ordered GaSe0.5S0.5 (space group P-6m2), -1.6% uniaxial strain parallel to [1-100]
functional: HSE06@PBE
calculated bandgap: 1.85 eV

Mg3Al2N4 (space group C2/c), -1.2% uniaxial strain parallel to [100]
functional: r2SCAN meta-GGA
longest Mg bond length in the first coordination shell: 2.689 Å

Li2Ag4O3 (space group P-3m1)
functional: PBE+D3(BJ)
enthalpy of formation: -0.48 eV/atom

PbSi2C3 (space group Imm2), +2.4% strain along [010], no Poisson relaxation
functional: PBE0@PBE
calculated bandgap: 1.89 eV

La3Ga2Al2Cl (space group Cm)
functional: DFT (PBEsol)
enthalpy of formation: -0.94 eV/atom

ordered InP0.75As0.25 (space group Cm)
functional: GW (G0W0@PBE)
calculated bandgap: 0.86 eV

ordered Si1.5Ge0.5C (space group I-4m2)
functional: DFT (PBE)
DOS within ~0.2 eV of EF: 0.154 states/eV per atom

SnP2S6, two-dimensional (2D) nanosheet, under an in-plane biaxial strain of +2%
functional: SevenNet-l3i5 (machine-learned potential)
energy relative to the unstrained structure: 3.615 meV/atom
mean in-plane 2D stress (positive = tensile): 0.755 N/m

cubic perovskite rubidium manganese fluoride, +1% uniaxial strain parallel to [110]
functional: r2SCAN meta-GGA
net magnetization: 0.00 μB/atom

Mg3Cd2O5 (space group I4/mmm), +2.4% biaxial strain in the (100) plane
functional: DFT (PBE)
electron band mass: 0.22 m0

titanium orthosilicate (space group F-43m)
functional: DFT (PBE)
calculated direct gap Eg,dir: 4.368 eV

fcc gold
functional: SevenNet-0 (machine-learned potential)
bulk elastic modulus: 135 GPa
measured: bulk modulus 167 GPa